DFT results

Mg2HgZnSe4 (space group I-42m)
functional: SCAN+rVV10
formation enthalpy: -0.94 eV per atom

Ag4Cd2SiGeS8 (space group Pm)
functional: LDA
formation enthalpy: -0.47 eV per atom